Calculated properties

monoclinic Cu3Ni2 [C2/m, No. 12] by PBEsol → first-shell ⟨d⟩ at the Cu site 2.551 Å